DFT results

Crystal, Symmetry, System, Functional, net spin magnetization summed over all C sites [electrons], net spin magnetization summed over all O sites [electrons], net spin magnetization summed over all Si sites [electrons]
4H-SiC, P63mc, "O on C's site next to a vacancy of C, 4H polytype, charge -1, spin 1/2, on the hexagonal site of C and the quasi-cubic site of C, about Cs symmetry", PBEsol on HSE06 geometries, 0.33, 0.03, 0.64